| compound | symmetry | case | theory | remark | result |
|---|---|---|---|---|---|
| monoclinic Mg$_2$YGa$_4$ | C2/c, no. 15 | (001) surface, 8.7 Å slab | DFT-LDA | doubtful: it includes the strain energy of another functional's geometry | surface energy 1.04 J/m2 |
| orthorhombic ordered BaIn$_{2.5}$Ga$_{1.5}$ | C222, no. 21 | Cd dopant on an In site (site 2 of 4), substituted fraction x = 1/15 | r2SCAN meta-GGA | - | lattice constant a 6.833 Å; lattice constant b 6.802 Å; lattice constant c 11.64 Å; mean distance from the doped site to its 4 nearest neighbours 2.927 Å; change in volume per atom -0.461 % |